Calculated properties

When Sr2AgPdNi4Au4 [C2] is calculated with BEEF-vdW (remark: doubtful: it includes the strain energy of another functional's geometry), the heat of formation is -0.23 eV/atom. When Ir6Co2RhTi3 [P2/m, #10] is calculated with HSE, the heat of formation is -0.63 eV/atom. We ran r²SCAN+SOC on SrCuGa2Al [I-4m2] and found that its heat of formation is -0.40 eV/atom. When ZnMnCr2F8 [C2/m, #12] is calculated with r²SCAN (remark: not the ground state), the heat of formation is -2.71 eV/atom. We ran HSE on Ir3FeRu [C2/m, #12] (remark: doubtful: it includes the strain energy of another functional's geometry) and found that its heat of formation is -0.04 eV/atom. When a 2D sheet of Bi2InTe4 [R-3m, #166] (1 layer) is calculated with HSE06+D3(BJ) (remark: doubtful: it includes the strain energy of another functional's geometry), the heat of formation is -0.15 eV/atom. We ran r²SCAN+D3(BJ)-ATM on AgIn2AsSe2 [I-4m2] and found that its heat of formation is -0.46 eV/atom. We ran MACE-MPA-0+D3(BJ) (machine-learned potential) on Ga2In3SbAs4 [Cm, #8] and found that its heat of formation is -0.17 eV/atom. We ran GGA-PBEsol on SrMgPt2Si2 [P-3m1] and found that its heat of formation is -0.86 eV/atom. When Nb3WRh4Ni8 [I4/mmm] is calculated with r²SCAN, the heat of formation is -0.27 eV/atom. We ran PET-OMat-S+D3(BJ) (machine-learned potential) on ordered WS1.5Te0.5 [P2/m, #10] and found that its heat of formation is -0.72 eV/atom. When Al3PtRu2 [Cmmm, #65] is calculated with r²SCAN+D3(BJ), the heat of formation is -0.97 eV/atom. When Ga2Ag7Au2 [C2/m, #12] is calculated with OFR2 (remark: doubtful: it includes the strain energy of another functional's geometry), the heat of formation is -0.03 eV/atom. When Pd3InSn2 [Cmcm] is calculated with r²SCAN, the heat of formation is -0.50 eV/atom. When HP3-silicon disulfide is calculated with MACE-MPA-0 (machine-learned potential), the heat of formation is -0.64 eV/atom. As measured, SiS2 (Ibam) has a formation enthalpy of -250.6 kJ/mol (298 K). When TaNb2Mo2W [C2/m] is calculated with PET-MAD-S 1.6 (machine-learned potential), the heat of formation is -0.05 eV/atom.